DFT results

According to MACE-MPA-0 (machine-learned potential), Ti₆PdSn₂ (space group P-62m, No. 189) has a polycrystalline shear modulus in the Voigt-Reuss-Hill approximation of 39.75 GPa, an E_Hill of 107.9 GPa, a C11 of 172.6 GPa, a C12 of 111.8 GPa, a C13 of 106.8 GPa and a C33 of 148.7 GPa.
At the PET-OMAD-S (machine-learned potential) level, KIrO₂ (space group P6₃/mmc, No. 194) shows a polycrystalline shear modulus in the Voigt-Reuss-Hill approximation of 69.90 GPa, an E_Hill of 177.6 GPa, a C11 of 305.2 GPa, a C12 of 122.2 GPa, a C13 of 53.38 GPa and a C33 of 168.2 GPa.
According to PET-OMat-S (machine-learned potential), TaGa₂Al (space group I4/mmm, No. 139) has a polycrystalline shear modulus in the Voigt-Reuss-Hill approximation of 83.87 GPa, an E_Hill of 207.0 GPa, a C11 of 221.1 GPa, a C12 of 95.48 GPa, a C13 of 75.30 GPa and a C33 of 232.5 GPa.
At the Stillinger-Weber (force field) level, Zn₄SeTe₃ (space group Amm2, No. 38) shows a polycrystalline shear modulus in the Voigt-Reuss-Hill approximation of 26.14 GPa, an E_Hill of 69.23 GPa, a νH of 0.324, a vL (polycrystal) of 4.241 km/s, a transverse acoustic velocity vT in polycrystalline form of 2.163 km/s and a Debye temperature (elastic) of 240.9 K.
At the PET-OMAD-S (machine-learned potential) level, AuAg2Zn (space group I4/mmm) shows a polycrystalline shear modulus in the Voigt-Reuss-Hill approximation of 22.69 GPa, an E_Hill of 64.09 GPa, a C11 of 135.1 GPa, a C12 of 126.6 GPa, a C13 of 104.2 GPa and a C33 of 153.7 GPa.
According to PET-MAD-S 1.6 (machine-learned potential), MgCuZn (space group Pm, No. 6) (remark: doubtful) has a polycrystalline shear modulus in the Voigt-Reuss-Hill approximation of 30.35 GPa, an E_Hill of 80.67 GPa, a νH of 0.329, a vL (polycrystal) of 4.552 km/s, a transverse acoustic velocity vT in polycrystalline form of 2.299 km/s and a Debye temperature (elastic) of 312.8 K.
At the MACE-MPA-0 (machine-learned potential) level, Nb₃Mo₄Cu (space group I4/mmm, No. 139) shows a polycrystalline shear modulus in the Voigt-Reuss-Hill approximation of 51.25 GPa, an E_Hill of 142.4 GPa, a C11 of 297.2 GPa, a C12 of 197.1 GPa, a C13 of 166.4 GPa and a C33 of 284.5 GPa.
According to PET-OMAD-S (machine-learned potential), Ir2RhTe3S6 (space group C2/m) has a polycrystalline shear modulus in the Voigt-Reuss-Hill approximation of 23.51 GPa, an E_Hill of 65.21 GPa, a maximum zone-centre vibrational frequency of the computational cell of 390.4 cm⁻¹, a νH of 0.387, a vL (polycrystal) of 4.257 km/s and a transverse acoustic velocity vT in polycrystalline form of 1.830 km/s.
According to SevenNet-0 (machine-learned potential), BaScB₂O₆ (space group R-3, No. 148) has a polycrystalline shear modulus in the Voigt-Reuss-Hill approximation of 25.05 GPa, an E_Hill of 67.03 GPa, a C11 of 141.9 GPa, a C12 of 61.81 GPa, a C13 of 48.05 GPa and a C33 of 69.74 GPa.
At the PET-OMAD-S (machine-learned potential) level, indium disilicate (In₂Si₂O₇) (space group C2/m, No. 12) shows a polycrystalline shear modulus in the Voigt-Reuss-Hill approximation of 61.20 GPa, an E_Hill of 162.6 GPa, a νH of 0.328, a vL (polycrystal) of 6.931 km/s, a transverse acoustic velocity vT in polycrystalline form of 3.504 km/s and a Debye temperature (elastic) of 510.2 K.
At the GGA-PBEsol level, Hg₃MoN₄ (space group Pmn2₁, No. 31) shows a polycrystalline shear modulus in the Voigt-Reuss-Hill approximation of 24.66 GPa, an E_Hill of 69.08 GPa, a νH of 0.401, a vL (polycrystal) of 3.847 km/s and a transverse acoustic velocity vT in polycrystalline form of 1.565 km/s.
According to SOGGA, lithium thioindate (LiInS₂) (space group P3m1, No. 156) has a polycrystalline shear modulus in the Voigt-Reuss-Hill approximation of 14.43 GPa, an E_Hill of 39.67 GPa, a C11 of 101.6 GPa, a C12 of 42.20 GPa and a C13 of 27.11 GPa.
According to CHGNet 0.3.0 (machine-learned potential), CaMnSe2O8 (space group C2/m) has a polycrystalline shear modulus in the Voigt-Reuss-Hill approximation of 18.33 GPa, an E_Hill of 47.60 GPa, a νH of 0.298, a vL (polycrystal) of 4.241 km/s, a transverse acoustic velocity vT in polycrystalline form of 2.274 km/s and a Debye temperature (elastic) of 307.5 K.
At the MACE-MPA-0+D3(BJ) (machine-learned potential) level, Li2SnGeBr6 (space group R3) shows a polycrystalline shear modulus in the Voigt-Reuss-Hill approximation of 8.36 GPa, an E_Hill of 22.00 GPa, a C11 of 32.02 GPa, a C12 of 17.78 GPa, a C13 of 13.28 GPa and a C33 of 27.94 GPa.
At the GGA-PBEsol level, Ag₂In₂Zr₂TeSe₅ (space group Pm, No. 6) shows a polycrystalline shear modulus in the Voigt-Reuss-Hill approximation of 18.48 GPa, an E_Hill of 47.07 GPa, a maximum zone-centre vibrational frequency of the computational cell of 222.8 cm⁻¹, an enthalpy of mixing ΔH_mix from the P21/m end members AgInZrTe₃ and AgInZrSe₃ of 22.05 meV per atom, a νH of 0.273 and a vL (polycrystal) of 3.047 km/s.
At the MACE-MPA-0 (machine-learned potential) level, SrNiSO₆ (space group P312, No. 149) shows a polycrystalline shear modulus in the Voigt-Reuss-Hill approximation of 46.70 GPa, an E_Hill of 121.5 GPa, a C11 of 232.3 GPa, a C12 of 93.52 GPa, a C13 of 43.93 GPa and a C33 of 138.4 GPa.
According to GGA-PBEsol, AlVO4 (space group F-43m) has a polycrystalline shear modulus in the Voigt-Reuss-Hill approximation of 22.61 GPa, an E_Hill of 63.07 GPa, a C11 of 118.6 GPa, a C12 of 90.44 GPa and a C44 of 31.07 GPa.
According to GGA-PBEsol, ZnCd₃STe₃ (space group P3m1, No. 156) has a polycrystalline shear modulus in the Voigt-Reuss-Hill approximation of 11.50 GPa, an E_Hill of 31.74 GPa, a C11 of 54.27 GPa, a C12 of 39.43 GPa, a C13 of 32.37 GPa and a C33 of 83.86 GPa.
At the PET-OMat-S (machine-learned potential) level, NiAl₄Ge (space group P4/mmm, No. 123) shows a polycrystalline shear modulus in the Voigt-Reuss-Hill approximation of 35.20 GPa, an E_Hill of 92.67 GPa, a C11 of 145.1 GPa, a C12 of 54.32 GPa, a C13 of 55.48 GPa and a C33 of 136.4 GPa.
At the PET-MAD-S 1.6 (machine-learned potential) level, Cs₂AuCl (space group R3m, No. 160) shows a polycrystalline shear modulus in the Voigt-Reuss-Hill approximation of 4.66 GPa, an E_Hill of 12.33 GPa, a C11 of 14.53 GPa, a C12 of 8.56 GPa, a C13 of 10.03 GPa and a C33 of 21.28 GPa.
According to MACE-MPA-0 (machine-learned potential), CsLiMgS₂ (space group C2/m, No. 12) has a polycrystalline shear modulus in the Voigt-Reuss-Hill approximation of 16.00 GPa, an E_Hill of 39.04 GPa, a νH of 0.220, a vL (polycrystal) of 3.930 km/s, a transverse acoustic velocity vT in polycrystalline form of 2.355 km/s and a Debye temperature (elastic) of 260.9 K.
According to PET-MAD-S 1.6 (machine-learned potential), Au₆AgPd (space group Cmmm, No. 65) has a polycrystalline shear modulus in the Voigt-Reuss-Hill approximation of 26.92 GPa, an E_Hill of 75.11 GPa, a νH of 0.395, a vL (polycrystal) of 3.056 km/s, a transverse acoustic velocity vT in polycrystalline form of 1.271 km/s and a Debye temperature (elastic) of 165.2 K.
At the PET-OMat-S (machine-learned potential) level, Cu₂AuIn (space group P4/mmm, No. 123) shows a polycrystalline shear modulus in the Voigt-Reuss-Hill approximation of 29.47 GPa, an E_Hill of 81.06 GPa, a C11 of 148.1 GPa, a C12 of 86.80 GPa, a C13 of 99.31 GPa and a C33 of 115.2 GPa.
At the PET-MAD-S 1.6 (machine-learned potential) level, MgAl₂SnAs₄ (space group I-42m, No. 121) shows a polycrystalline shear modulus in the Voigt-Reuss-Hill approximation of 29.73 GPa, an E_Hill of 76.40 GPa, a C11 of 84.26 GPa, a C12 of 46.42 GPa, a C13 of 46.48 GPa and a C33 of 85.73 GPa.